Simulation summary

Task: estimate the r²SCAN, against HSE06's band edges result for substitutional Cu on the Al site in cubic InAl3As4 [P-43m].
Answer: ionization energy of the deepest defect level, measured from the nearer band edge 1.00 eV, defect-related photoluminescence (PL) peak energy 0.85 eV and classical energy barrier to non-radiative capture at the defect 1.20 eV